When a (110) slab of Mo₅W₄ (I4/mmm) (20.0 Å film) is calculated with r²SCAN+SOC, the γ_surf is 3.19 J/m^2.